First-principles data

When Al4AsPSb2 (space group Pm) is calculated with PBEsol, the ΔE_mix vs. R3m Al2AsSb and R3m Al2PSb is 1.344 meV per atom.